First-principles data

GGA-PBE run on Ni (space group Fm-3m, no. 225), ferromagnetic finished: net magnetization = 0.6 μB/atom; vs measured: Ni (Fm-3m): saturation moment per atom = 0.6 μB (bulk)
GGA-PBEsol run on RbFeF₄ (space group P4/mmm, no. 123), biaxial ε_∥ = +3%, (001) plane finished: net magnetization = 0.0 μB/atom
GGA-PBE run on CrNbS₄ (space group Cmmm, no. 65), +2% [001] uniaxial strain finished: net magnetization = 0.4 μB/atom
GGA-PBEsol run on Mn₂Ni₄TlGa (space group R-3m, no. 166) finished: net magnetization = 1.0 μB/atom
r²SCAN run on VNbO4 (space group I41md), spins alternating (001) planes finished: net magnetization = 0.0 μB/atom
GGA-PBE run on TaVNb2S8, sheet, +1.2% biaxial strain in its plane finished: net magnetization = 0.1 μB/atom
GGA-PBEsol run on MnNi₃Al₂ (space group P4/mmm, no. 123), -1.5% [100] uniaxial strain finished: net magnetization = 0.7 μB/atom
GGA-PBEsol run on Li₂IrO₃ (space group C2/m, no. 12) finished: net magnetization = 0.2 μB/atom
LAK run on austenite (Fe) (remark: not the ground state) finished: net magnetization = 2.9 μB/atom; vs measured: Fe (fcc, Fm-3m): saturation moment per atom = 2.5 μB (film, metastable fcc, epitaxial, high-spin, lattice constant 3.65 A)
GGA-PBEsol run on Cu₂MnGaTe₄ (space group I-4, no. 82), biaxial ε_∥ = +1.6%, (001) plane finished: net magnetization = 0.5 μB/atom
LDA run on spinel MnFe₂O₄ finished: net magnetization = 0.7 μB/atom; vs measured: saturation moment per atom = 0.714 μB (spinel)
GGA-PBEsol run on SrTi3O6 (space group P4/mmm) finished: net magnetization = 0.2 μB/atom
GGA-PBE run on MnFeAs (space group P4/nmm, no. 129), biaxial ε_∥ = +1.5%, (001) plane finished: net magnetization = 0.0 μB/atom
GGA-PBE run on CsLiCoF₄ (space group P4/mmm, no. 123), 4.5 GPa (remark: doubtful) finished: net magnetization = 0.0 μB/atom
optB86b-vdW run on MnPS₃, 2D sheet (remark: not the ground state) finished: net magnetization = 0.9 μB/atom
r²SCAN run on NaCrW₂O₈ (space group P2/c, no. 13) finished: net magnetization = 0.0 μB/atom